Calculated properties

monoclinic HfO2 [#14], niobium–vacancy defect pair (Nb(Hf)–V(O)), charge -2, spin 1/2, on the O site with 4 Hf at a mean 2.20 Å, about C1 symmetry, nucleus: Hf with 7 O at 2.04 to 2.28 Å, 3.45 Å from the atom with the most spin / PBEsol on HSE06 geometries (remark: hardly checked against measurements for such a metal; the isotropic part lacks core polarization) / isotropic hyperfine coupling constant of ¹⁷⁷Hf: 17.1 MHz / dipolar ¹⁷⁷Hf hyperfine coupling constant T (A∥ = a_iso + 2T): 0.46 MHz